formula	method	C13 [GPa]
AlYO3 perovskite	vdW-DF-cx	132